{"compound": "Na2Mo2O7", "space_group": "C2/m, no. 12", "method": "GGA-PBEsol", "net spin moment [μ_B/atom]": 0.00}